First-principles data

r²SCAN+rVV10 gives Fe adatom on a free-standing h-BN monolayer with a 21.8° 5-7 grain boundary with B-B bonds (landing site when arriving from above) (remark: this method missed its lab check) a Δz from the sheet mid-plane (positive upward) of 1.83 angstrom.
HSE06-D3(BJ)//r²SCAN+rVV10 predicts that the reaction GeH4(g) + Cl* → H* + GeH3Cl(g) (exchange with a surface group; the two bonds swap partners) at a surface Ge atom next to Ge on Cl-covered Si(001)-2×1 (2.36 nm² cell) (remark: not checked against measurements) has an energy barrier measured from the adsorbed state of 1.39 eV, a transition-state energy relative to the separated reactants of 1.20 eV, an E_b,rev referenced to the adsorbed products of 1.22 eV and an overall activation energy, largest rise from any state to a later one, with desorption included of 1.39 eV.
r2SCAN gives a Zn atom (bonded to 4 O and 1 H; to 4 O without the defect; 1.69 Å from the defect) at interstitial H (charge -1; as H on metal; nearest metals Zn at 1.6 Å, Zn at 1.7 Å, Ga at 2.7 Å, In at 2.9 Å and In at 3.3 Å) in amorphous InGaZnO4 generated with a cooling rate of 3 K/ps (remark: not checked against measurements; a learned potential made the glass; usually not the lowest form at this charge; without the cell's charged background, about 0.2 eV higher per unit of positive charge; with the core hole its sign may differ) an initial-state zinc 1s core-electron binding energy minus its mean value in the film without defects of -0.05 eV and a Zn 1s binding energy shift in the initial-state approximation, relative to the same atom without the defect of -0.12 eV.
DD-RSH-CAM predicts that interstitial Na in bixbyite In2O3 [Ia-3] has a distance between Na and its nearest neighbor O in the +1 charge state of 2.27 angstrom.
r²SCAN+rVV10//rev-vdW-DF2 gives cyclo[CH2CH2CH2CH2CH2](ads) on CoSi2(111), Si-terminated (remark: the same calculation in rev-vdW-DF2 missed its lab check) a binding energy to the surface (negative if bound) of -0.41 eV and an energy of formation from CH4(g) and H2(g) of 3.52 eV.
r²SCAN-D4//ωB97X-D3(BJ) gives the gas-phase dissociative electron attachment e⁻ + Hthd → (CH3)2CC(OH)CHC(O)C(CH3)3⁻ + CH3 (parent molecule: 2,2,6,6-tetramethyl-3,5-heptanedione (enol)) (remark: not checked against measurements) a thermochemical threshold E_th(0 K) of 0.98 eV.
r²SCAN+rVV10 predicts that the reaction AsH3 → AsH2* + H* on amorphous Al2O3 with 7.2×10¹⁴ OH/cm² (1.11 nm² supercell) (remark: one patch of a glass that a learned potential made; the slab has a lower form) has a length of the new As-O bond in the product of 1.91 angstrom and a length of the new H-Al bond in the product of 1.60 angstrom.
r2SCAN predicts that a free-standing [2-1-10] nanowire (d = 0.92 nm) of TaN [P-6m2] (periodic Ta9N9 cell of 18 atoms, current parallel to the wire, at 300 K) (remark: not checked against measurements; magnetic here, unlike the bulk, perhaps spuriously; functionals differ widely on its moments) has a ballistic conductance G_b with E_F shifted by -0.2 eV of 4.06 G₀, a ballistic conductance G_b with E_F shifted by -0.1 eV of 4.08 G₀, a ballistic conductance G_b with E_F shifted by +0.1 eV of 4.45 G₀ and a ballistic conductance G_b with E_F shifted by +0.2 eV of 4.46 G₀.
RPBE gives a regular Si-O bond near the interface of SiO2 on the polar faces of 4H-SiC (0.1 Å into the amorphous SiO2 from interface 1, the Si face, (0001), of 4H-SiC against SiO2, total charge 0, reaction: Si-O + H2 → Si-H + H-O) (remark: one path at one site in one model; not checked against measurements) a reverse energy barrier of 0.75 eV.
r2SCAN gives N on O's site next to a vacancy of O in monoclinic HfO2 [P21/c] (charge -1, on the O site with 4 Hf at 2.14 to 2.25 Å) (remark: such values missed their lab check, which had only other elements; the frozen core may make Hf's shifts 10 to 20% too large) a Hf 4f binding energy shift from the defect-free crystal in the initial-state approximation, for one atom 1.7 Å from the defect centre (lower value of 2 site types at this distance) of -0.89 eV, an initial-state ΔE_B(Hf 4f) w.r.t. perfect crystal (one atom at r = 1.7 Å from defect center, higher-valued of 2 site types at this r) of -0.69 eV, a mean initial-state Hf 4f binding energy shift of 2 atoms at 2.9 Å from the defect centre, relative to the pristine crystal of -0.49 eV, an initial-state Hf 4f core-level binding energy shift relative to the pristine crystal for an atom 3.2 Å from the defect center of -0.35 eV and an initial-state Hf 4f core-level binding energy shift relative to the pristine crystal for an atom 3.3 Å from the defect center of -0.30 eV.
ωB97M-V//r²SCAN+rVV10 gives the reaction O-H* + IMe → O* and (IMe·H)* (IMe = 1,3-dimethylimidazol-2-ylidene) on amorphous SiO2 with 4.1×10¹⁴ OH/cm² (1.45 nm² supercell) (remark: not checked against measurements; one patch of a glass that a learned potential made; the reference surface relaxed to a lower form; the slab has a lower form) an E(adsorbed products) − E(separated reactants) of -2.01 eV.
LAK on r²SCAN geometries gives an O atom (neighbours Ga at 1.87 Å (which has 4 O), Ga at 1.88 Å (4 O), Zn at 2.03 Å (4 O); 2.4 Å from the defect) at interstitial H (charge 0; as H on metal; nearest metals Zn at 1.8 Å, Ga at 2.2 Å, In at 2.5 Å, Ga at 3.2 Å and Ga at 3.4 Å) in amorphous In-Ga-Zn oxide (In:Ga:Zn = 2:3:1) (remark: a learned potential made the glass; the structure isn't a minimum in HSE06; this form is never the stable one in HSE06) a contact hyperfine parameter for O-17 of -25.2 MHz, a principal ¹⁷O HFCC (smallest in magnitude) of -16.2 MHz, a ¹⁷O HFC tensor principal value of intermediate magnitude of -16.8 MHz and a largest-magnitude principal component of the oxygen-17 hyperfine interaction of -42.5 MHz.
r2SCAN predicts that the point defect As(O) in fluorite CeO2 has a distance between As and its nearest neighbor O in the +1 charge state of 1.84 angstrom and an arsenic displacement from the lattice site in the +1 charge state of 0.37 angstrom.
RPBE + Boltzmann transport predicts that hexagonal Ni3Sn (remark: the same calculation in r2SCAN missed its lab check) has a phonon-limited electron mean free path at 295 K along the a axis, calculated as ρλ divided by the phonon-limited resistivity of 10.6 nm, a phonon-limited electron mean free path at 295 K along the c axis, calculated as ρλ divided by the phonon-limited resistivity of 10.1 nm, a current-weighted electron mean free path along the a axis at 295 K of 11.6 nm and a current-weighted electron MFP along c at 295 K of 11.3 nm.
transition-state theory on rev-vdW-DF2//r²SCAN+rVV10 gives MoO2Cl2 adsorbed on a full inhibitor layer of (dimethylamino)trimethylsilane (bound by SiMe3(NMe2) + H* → SiC3H9* + C2H7N; 2.5 per nm²), less one molecule per cell, on a-Si2N2O surface with 1.7 NH2 nm⁻², 3.4 OH nm⁻² and 3.4 NH nm⁻² (in-plane cell area 1.18 nm², pressure of the gas 10 Pa) (remark: not checked against measurements; one patch of a glass that a learned potential made; the slab has a lower form; with estimated vibrations) a log10 θ_mol,eq (fractional, non-reactive) at 400 °C of -8.3.
PBE0-D3(BJ) gives gaseous NbO(OEt)3 a closest Nb-O separation between the central atom and its ligands of 1.703 angstrom, a longest center-to-ligand Nb-O distance of 1.890 angstrom, an IAO charge on the central Nb of 1.71 e and a net Bader charge on the Nb center of 2.72 e.
LAK on r²SCAN geometries predicts that an O atom (bonded to 1 In and 3 Ga; to 1 In and 2 Ga without the defect; 3.02 Å from the defect) at an O vacancy (charge 0; the missing O was bonded to 3 Ga; nearest metals Ga at 1.5 Å, Ga at 1.8 Å, Ga at 2.1 Å, Ga at 3.2 Å and Ga at 3.5 Å) in amorphous In-Ga oxide (In:Ga = 1:5) (remark: such values missed their lab check; a learned potential made the glass) has a ¹⁷O quadrupole coupling C_Q (eQV_zz/h) of -3.90 MHz.
HSE06 on r²SCAN+rVV10 geometries gives P42/nmc tetragonal HfO2 containing 12.5% scandium and 12.5% niobium on the metal sites (zero external stress, random alloy modelled by one Hf24Sc4Nb4O64 SQS) (remark: the same calculation in r2SCAN+rVV10 missed its lab check) an energy relative to the polar orthorhombic Pca2_1 phase of 49.1 meV per formula unit.
r2SCAN predicts that an O atom (bonded to 1 In and 3 Zn; 3.19 Å from the defect) at interstitial H (charge +1; as a hydroxyl; nearest metals Zn at 2.4 Å, Zn at 2.6 Å, Zn at 2.6 Å, In at 2.7 Å and In at 2.8 Å) in amorphous In-Zn oxide (In:Zn = 1:2) (remark: not checked against measurements; a learned potential made the glass; without the cell's charged background, about 0.2 eV higher per unit of positive charge; with the core hole its sign may differ) has an initial-state oxygen 1s core-electron binding energy minus its mean value in the film without defects of 0.39 eV and an O 1s binding energy shift in the initial-state approximation, relative to the same atom without the defect of 0.24 eV.
ωB97M-V/C-PCM//B3LYP-D4 gives the aqueous SiH2(OH)-GeH3 + HF reaction (Si–Ge cleavage, SiGe cluster model) (3 added explicit waters, c(etchant) = 1 mol/L, along the associative path) (remark: this method missed its lab check; the change with temperature is unreliable; ωB97M-V's barriers for Ge and SiGe are far above those from measured etch rates) a per-bond log10 TST rate (rate in s⁻¹) for 1 M etchant at T = 80 °C of 1.3.
scalar-relativistic Hartree-Fock predicts that the isolated neutral Br–Pd diatomic system (lowest-lying state found, central collision (b = 0), energy in the centre-of-mass frame) (remark: not checked against measurements) has an apsis of the collision at 1 eV of 1.912 angstrom, an apsis of the collision at 3 eV of 1.816 angstrom, an apsis of the collision at 10 eV of 1.621 angstrom, an apsis of the collision at 30 eV of 1.392 angstrom, an apsis of the collision at 100 eV of 1.127 angstrom and an apsis of the collision at 300 eV of 0.899 angstrom.
rev-vdW-DF2 predicts that N2(ads) on NiSi2(111) with Si termination (remark: this method missed its lab check on binding energies) has a G_ads (harmonic), 10 Pa, 200 °C of 0.77 eV, a G_ads (harmonic), 10 Pa, 300 °C of 0.94 eV and a G_ads (harmonic), 10 Pa, 400 °C of 1.11 eV.
r²SCAN-D4//ωB97X-D3(BJ) gives the gas-phase dissociative ionization e⁻ + MoCp2H → MoCp2 + H⁺ + 2 e⁻ (remark: not checked against measurements) a thermochemical threshold E_th(0 K) of 16.27 eV.
RPBE//rev-vdW-DF2 gives the reaction Mo(CH3NCH2)(N(CH3)2)* → Mo(N(CH3)2)* + CH3NCH2* on Mo/N-terminated β-Mo2N(001) (remark: this method puts whole depositions too far uphill) a reaction energy E_rxn, non-interacting separate adsorbates of 0.75 eV.
rev-vdW-DF2 predicts that 2L HfS2 (parallel, AbC AbC) (site letters run upward through the stack, cations lowercase and anions uppercase) (remark: not checked against measurements; sensitive to the choice of valence shells) has a distance from the top atomic plane of the lower layer to the bottom atomic plane of the upper layer of 2.944 angstrom.
r²SCAN + one-dimensional multiphonon theory with HSE06 coupling gives the point defect Ti(Ge) in diamond-cubic Ge [Fd-3m] (total magnetization (μB): 1 for q = -1, 2 for q = -2, metastable minimum for q = -1) (remark: it has rearranged away from the named sites; a lower state was found; one charge would lose its carrier to a band; the carrier changes its orbital on the way; this level is far from its measurements; from an extrapolated curve; such values missed their lab check badly, and real capture can be far faster) an electron capture cross-section σ_n at 300 K via direct multiphonon emission, defect charge q = -1 before capture of 5.1e-22 cm².
r2SCAN gives tin impurity at the CSL Σ3 (112)[1-10] symmetric tilt boundary in face-centred cubic rhodium (substitutional at the most compressed Rh site, one solute per 0.71 nm²) (remark: this method missed its lab check) a segregation energy ΔE_seg from a bulk Rh substitutional site (negative if bound) of 0.15 eV.
PBE0-D3(BJ)//ωB97X-D3(BJ) predicts that the electron-induced dipolar dissociation of gaseous AlCl2(SH) into AlCl2⁺ and SH⁻ (remark: not checked against measurements) has a thermochemical threshold E_th(0 K) of 9.62 eV.
HSE06 on r²SCAN geometries predicts that the Si primary knock-on atom (PKA) in Si [Fd-3m] (PKA coordinated by 4 Si, 144-atom supercell, 0 K, recoil direction [-1 -0.52 -0.09], 43° from the direction to a bonded neighbor, impact parameter 1.2 Å with the Si atom 3.7 Å ahead, single trajectory, PKA energy 35.7 eV) (remark: not checked against measurements) has a maximum potential energy along the trajectory relative to the perfect crystal of 26.33 eV.
HSE06 on r²SCAN geometries gives an O atom (bonded to 2 In and 2 Zn at 1.93 to 2.37 Å) in amorphous indium zinc oxide with an atomic In:Zn ratio of 1:1 (melt-quench model no. 3, without defects) (remark: such values missed their lab check; a learned potential made the glass) a ¹⁷O quadrupole coupling C_Q (eQV_zz/h) of -1.77 MHz.
rev-vdW-DF2//r²SCAN+rVV10 predicts that trichloro(cyclopentadienyl)hafnium adsorbed on a full inhibitor layer of bis(dimethylamino)dimethylsilane (bound by SiMe2(NMe2)2 → SiC6H17N2* + ½ H2; 1.9 per nm²) on clean Ru(0001) surface (1.57 nm² supercell) (remark: not checked against measurements) has an energy of molecular adsorption, with negative values meaning bound of -0.52 eV.
HSE06 gives SrHg [Pm-3m] (r2SCAN-relaxed structure) a ballistic-limit conductance per cross-sectional area, current crossing the (001) plane of 0.497 ×10¹⁵ S/m², a ballistic-limit conductance per cross-sectional area, current crossing the (110) plane of 0.561 ×10¹⁵ S/m² and a ballistic-limit conductance per cross-sectional area, current crossing the (111) plane of 0.601 ×10¹⁵ S/m².